First-principles data

Calculations on zinc blende AlN doped with 25% Dy on the cation sites (zero stress, one Al₃₆Dy₁₂N₄₈ special quasirandom structure (SQS)) with r2SCAN+rVV10 (remark: not checked against measurements) yield an energy above the wurtzite phase of 110.7 meV per formula unit.

With HSE06 on r2SCAN+rVV10 geometries, we obtain for rock salt AlN with Mg on 12.5% of the cation sites and Ge on 12.5% of the cation sites (stress-free, one quasi-random Al36Mg6Ge6N48 cell) (remark: the same calculation in r2SCAN+rVV10 missed its lab check) an energy above the wurtzite phase of 321.6 meV per formula unit.

Calculations on nonpolar layered hexagonal Al₀.₇₅Sc₀.₂₅N with its layers held flat and beryllium substituting for 2.08% of the cations and oxygen for 2.08% of the anions (zero stress, one Al₃₅Sc₁₂BeN₄₇O special quasirandom structure (SQS)) with r2SCAN+rVV10 (remark: not checked against measurements) yield an energy above the wurtzite phase of 116.9 meV per formula unit.

Calculations on Zn/Zr co-doped rocksalt Al₀.₇₅Sc₀.₂₅N with 2.08% Zn and 2.08% Zr on the cation sites (zero stress, one Al₃₄Sc₁₂ZrZnN₄₈ special quasirandom structure (SQS)) with HSE06 on r2SCAN+rVV10 geometries (remark: the same calculation in r2SCAN+rVV10 missed its lab check) yield an energy above the wurtzite phase of 168.8 meV per formula unit.

Calculations on rock salt Al0.75Sc0.25N with Ti on 8.33% of the cation sites and C on 8.33% of the anion sites (stress-free, one quasi-random Al32Sc12Ti4C4N44 cell) with HSE06 on r2SCAN+rVV10 geometries (remark: the same calculation in r2SCAN+rVV10 missed its lab check) yield an energy above the wurtzite phase of 124.9 meV per formula unit.

With LDA, we obtain for rock salt Al0.75Sc0.25N with Ca on 2.08% of the cation sites and O on 2.08% of the anion sites (stress-free, one quasi-random Al35Sc12CaN47O cell) (remark: the same calculation in r2SCAN+rVV10 missed its lab check) an energy above the wurtzite phase of 62.1 meV per formula unit.

Calculations on ZB AlN containing 4.17% strontium and 4.17% zirconium (cation basis) (zero stress, one Al₄₄Sr₂Zr₂N₄₈ special quasirandom structure (SQS)) with LDA (remark: not checked against measurements) yield an energy above the wurtzite phase of 70.5 meV per formula unit.

With GGA-PBEsol, we obtain for zinc blende ZnO with Na on 25% of the cation sites and In on 25% of the cation sites (stress-free, one quasi-random Zn24Na12In12O48 cell) (remark: not checked against measurements; a structure has almost no gap, so the k-mesh may be too coarse) an energy above the wurtzite phase of 42.9 meV per formula unit.

Calculations on zinc blende ZnS doped with 41.7% Cd on the cation sites (zero stress, one Zn₂₈Cd₂₀S₄₈ special quasirandom structure (SQS)) with HSE06 on r2SCAN+rVV10 geometries (remark: not checked against measurements) yield an energy above the wurtzite phase of -4.0 meV per formula unit.

With r²SCAN, we obtain for layered hexagonal (held flat) AlN with Mg on 25% of the cation sites and Hf on 25% of the cation sites, with the dopants filling whole columns along c (no external stress, supercell composition Al₂₄Mg₁₂Hf₁₂N₄₈) (remark: not checked against measurements) an energy above the wurtzite phase of 60.2 meV per formula unit.

With HSE06 on r2SCAN+rVV10 geometries, we obtain for zinc blende AlN with As on 4.17% of the anion sites (stress-free, Al48N46As2 cell) (remark: not checked against measurements) an energy above the wurtzite phase of 58.6 meV per formula unit.

Calculations on layered hexagonal (held flat) Zn0.67Mg0.33O with In on 12.5% of the cation sites and compensating vacancies on 6.25% of the cation sites (stress-free, one quasi-random Zn23Mg16In6O48 cell) with HSE06 on r2SCAN+rVV10 geometries (remark: not checked against measurements) yield an energy above the wurtzite phase of 6.2 meV per formula unit.

With LDA, we obtain for Be/Zr co-doped rocksalt GaN with 25% Be and 25% Zr on the cation sites (zero stress, one Ga₂₄Be₁₂Zr₁₂N₄₈ special quasirandom structure (SQS)) (remark: the same calculation in r2SCAN+rVV10 missed its lab check) an energy above the wurtzite phase of 403.0 meV per formula unit.

With HSE06 on r2SCAN+rVV10 geometries, we obtain for layered hexagonal Zn₀.₆₇Mg₀.₃₃O with its layers held flat and S on 4.17% of the anion sites (zero stress, one Zn₃₂Mg₁₆O₄₆S₂ special quasirandom structure (SQS)) (remark: not checked against measurements) an energy above the wurtzite phase of 91.0 meV per formula unit.

Calculations on ZB AlN containing 4.17% gallium and 4.17% lutetium (cation basis) (zero stress, one Al₄₄Ga₂Lu₂N₄₈ special quasirandom structure (SQS)) with GGA-PBEsol (remark: not checked against measurements) yield an energy above the wurtzite phase of 46.8 meV per formula unit.

With r2SCAN+rVV10, we obtain for Zn/Ge co-doped rocksalt AlN with 8.33% Zn and 8.33% Ge on the cation sites (zero stress, one Al₄₀Zn₄Ge₄N₄₈ special quasirandom structure (SQS)) (remark: this method missed its lab check) an energy above the wurtzite phase of 395.3 meV per formula unit.

Calculations on layered hexagonal (held flat) GaN with Be on 8.33% of the cation sites and Hf on 8.33% of the cation sites (stress-free, one quasi-random Ga40Be4Hf4N48 cell) with r²SCAN (remark: not checked against measurements) yield an energy above the wurtzite phase of 369.5 meV per formula unit.

Calculations on AlN in the flat-layer P6_3/mmc-type hexagonal structure (planarity imposed), with Ga on 12.5% and La on 12.5% of cation sites (zero stress, one Al₃₆Ga₆La₆N₄₈ special quasirandom structure (SQS)) with r²SCAN (remark: not checked against measurements) yield an energy above the wurtzite phase of 314.8 meV per formula unit.

With r2SCAN+rVV10, we obtain for zinc blende ZnO with Li on 4.17% of the cation sites and Sc on 4.17% of the cation sites (stress-free, one quasi-random Zn44Li2Sc2O48 cell) (remark: not checked against measurements) an energy above the wurtzite phase of 28.1 meV per formula unit.

With r2SCAN+rVV10, we obtain for nonpolar layered hexagonal Al₀.₇₅Sc₀.₂₅N with its layers held flat and silicon substituting for 2.08% of the cations and carbon for 2.08% of the anions (zero stress, one Al₃₅Sc₁₂SiCN₄₇ special quasirandom structure (SQS)) (remark: not checked against measurements) an energy above the wurtzite phase of 126.3 meV per formula unit.

Calculations on GaN in the flat-layer P6_3/mmc-type hexagonal structure (planarity imposed), with Be on 16.7% and Ge on 16.7% of cation sites (zero stress, one Ga₃₂Be₈Ge₈N₄₈ special quasirandom structure (SQS)) with GGA-PBEsol (remark: not checked against measurements) yield an energy above the wurtzite phase of 444.7 meV per formula unit.

With GGA-PBEsol, we obtain for GaN in the flat-layer P6_3/mmc-type hexagonal structure (planarity imposed), with Sr on 12.5% and Hf on 12.5% of cation sites (zero stress, one Ga₃₆Sr₆Hf₆N₄₈ special quasirandom structure (SQS)) (remark: not checked against measurements) an energy above the wurtzite phase of 302.6 meV per formula unit.

With GGA-PBEsol, we obtain for rock salt Al0.75Sc0.25N with Si on 4.17% of the cation sites and C on 4.17% of the anion sites (stress-free, one quasi-random Al34Sc12Si2C2N46 cell) (remark: the same calculation in r2SCAN+rVV10 missed its lab check) an energy above the wurtzite phase of 119.8 meV per formula unit.

Calculations on In/Y co-doped rocksalt AlN with 4.17% In and 4.17% Y on the cation sites (zero stress, one Al₄₄In₂Y₂N₄₈ special quasirandom structure (SQS)) with r2SCAN+rVV10 (remark: this method missed its lab check) yield an energy above the wurtzite phase of 366.2 meV per formula unit.

With r²SCAN, we obtain for ZB GaN containing 8.33% lithium and 8.33% tantalum (cation basis) (zero stress, one Ga₄₀Li₄Ta₄N₄₈ special quasirandom structure (SQS)) (remark: not checked against measurements) an energy above the wurtzite phase of -19.2 meV per formula unit.

Calculations on Zr-doped layered hexagonal ZnO with charge-compensating cation vacancies (Zr on 2.08%, vacancies on 2.08% of cation sites), layers held flat (zero stress, one Zn₄₆ZrO₄₈ special quasirandom structure (SQS)) with LDA (remark: not checked against measurements) yield an energy above the wurtzite phase of 97.1 meV per formula unit.

Calculations on AlN in the flat-layer P6_3/mmc-type hexagonal structure (planarity imposed), with Be on 8.33% and Hf on 8.33% of cation sites (zero stress, one Al₄₀Be₄Hf₄N₄₈ special quasirandom structure (SQS)) with r2SCAN+rVV10 (remark: not checked against measurements) yield an energy above the wurtzite phase of 174.6 meV per formula unit.

Calculations on Zr-doped layered hexagonal Zn₀.₆₇Mg₀.₃₃O with charge-compensating cation vacancies (Zr on 4.17%, vacancies on 4.17% of cation sites), layers held flat (zero stress, one Zn₂₈Mg₁₆Zr₂O₄₈ special quasirandom structure (SQS)) with LDA (remark: not checked against measurements) yield an energy above the wurtzite phase of 19.2 meV per formula unit.

Calculations on Ca/Nb co-doped rocksalt GaN with 33.3% Ca and 16.7% Nb on the cation sites (zero stress, one Ga₂₄Ca₁₆Nb₈N₄₈ special quasirandom structure (SQS)) with r2SCAN+rVV10 (remark: this method missed its lab check) yield an energy above the wurtzite phase of 105.9 meV per formula unit.

Calculations on rock salt Al0.75Sc0.25N with Mg on 2.08% of the cation sites and Hf on 2.08% of the cation sites (stress-free, one quasi-random Al34Sc12HfMgN48 cell) with LDA (remark: the same calculation in r2SCAN+rVV10 missed its lab check) yield an energy above the wurtzite phase of 43.2 meV per formula unit.

Calculations on zinc blende AlN with Ca on 16.7% of the cation sites and Sn on 16.7% of the cation sites (stress-free, one quasi-random Al32Ca8Sn8N48 cell) with HSE06 on r2SCAN+rVV10 geometries (remark: not checked against measurements) yield an energy above the wurtzite phase of 40.0 meV per formula unit.

With r²SCAN, we obtain for Li/Si co-doped rocksalt AlN with 4.17% Li and 8.33% Si on the cation sites (zero stress, one Al₄₂Si₄Li₂N₄₈ special quasirandom structure (SQS)) (remark: the same calculation in r2SCAN+rVV10 missed its lab check) an energy above the wurtzite phase of 371.4 meV per formula unit.